Q: What does rev-vdW-DF2 give for monoclinic As2O8SiTe (Pm)?
A: The hole mass (harmonic mean over directions) is 0.757 m_e.

Task: estimate the revPBE result for tetragonal O4SnZr (P-4m2).
Answer: volume 12.0 Å³/atom